First-principles data

1. tetragonal ScAl4As5 in I-4, at the lattice parameters of GaAl4As5: DFT-HSE06 computed smallest direct gap 2.477 eV
2. tetragonal Mg5OSe4 in I-4m2: optB86b-vdW computed smallest direct gap 2.594 eV
3. 4H-zinc sulphide, uniaxially strained by +1.2% along [11-20]: B1WC computed smallest direct gap 3.198 eV [experiment: unstrained ZnS (4H, P63mc): band gap 3.85 eV]
4. tetragonal CaMg2NP in P4/mmm: DFT-HSE06 computed smallest direct gap 0.907 eV